Crystal	Space group	Case	Method	Remark	Result	experiment
SnTiBa2O6	P4/mmm, tetragonal	-	DFT (PBE)	-	compression modulus 148 GPa	-
Hf2NiFeO6	R3, rhombohedral	+1.5% biaxial strain in the (0001) plane	DFT (PBEsol)	-	strain perpendicular to the (0001) plane -1.206 %	-
MgSnGe2N4	Cm, monoclinic	-	r2SCAN meta-GGA	-	hole conductivity effective mass (directional harmonic mean) 0.861 m0	-
wurtzite aluminium phosphide	-	-3.6% biaxial strain in the (11-20) plane, other dimensions held	GFN1-xTB (tight binding)	-	lowest optical-branch frequency at the BZ center (negative for an imaginary mode) 79.75 cm-1	-
C54 TiSi2	Fddd	at 4.5 GPa	r2SCAN meta-GGA	-	DOS within ~0.2 eV of EF 0.334 states/eV per atom; temperature of fusion (T_fus) 1963 K	TiSi2 (Fddd) at ambient pressure: melting point = 1520 °C
Ge2BiSbTe5	P1, triclinic	P1 order with 67% unlike pairs	SevenNet-l3i5 (machine-learned potential)	-	E_form -0.1 eV/atom	-
hafnium diselenide	-	two-dimensional (2D) nanosheet	HSE06 hybrid DFT	-	theoretical direct band gap 2.243 eV	-
Hf2RbPCl6	P4/mmm, tetragonal	-	PET-OMat-S (machine-learned potential)	without LO-TO splitting	highest phonon wavenumber at q = 0 (without LO–TO splitting) 313 cm-1	-